At the one-shot HSE06 on r²SCAN+rVV10 orbitals and geometries level, a freestanding (100)-oriented film of rocksalt GaN (Fm-3m, 8 cation layers thick) (2×2 cell, with 3 H2O taken up on each face per 36 Å² cell) (remark: the same calculation in r2SCAN+rVV10 missed its lab check; it may have no barrier to the lower form; only metastable) shows an E<sub>surf</sub> (mean of both faces, relative to the crystal and free H2O at 0 K) of -1.0 J/m² and a binding energy per adsorbed H<sub>2</sub>O relative to the pristine film (negative for favorable binding) of -1.507 eV.
According to HISS, V_Ga near the interface of pseudomorphic Al<sub>0.25</sub>Ga<sub>0.75</sub>N on GaN(0001) (1.0 Å into the GaN from interface 1, the Ga face, (0001), of GaN against Al0.25Ga0.75N, at a site bonded to 4 N) (remark: one site in one model; the defect moves or rebonds away from this site; the same calculation in HSE06 missed its lab check) has a defect transition level (+3/0) above E<sub>V</sub> of GaN of 1.00 eV.
According to r²SCAN+rVV10, a free-standing (100) film of 7 cation layers cut from rock salt (Fm-3m) MgO (3×3 cell, bare, doped with 1 Be for Mg per 79 Å² cell, dopants in the second cation layer) (remark: not checked against measurements) has an average effective coordination number of Be of 3.0, a mean beryllium bond length ⟨d⟩ of 1.673 Å, an average atoms-in-molecules (AIM) charge on beryllium of 1.74 e and a mean change of the bond vectors well away from the dopants of 0.00 Å.
According to PBE0-D3(BJ)//ωB97X-D3(BJ), the gas-phase ligand exchange ReF6 + BCl3 → ReClF5 + BCl2F (remark: not checked against measurements; strong spin-orbit coupling is left out) has a doublet-path TS enthalpy at 298 K, elementary step 2 of 2, from separated reactants of 53.0 kJ mol⁻¹.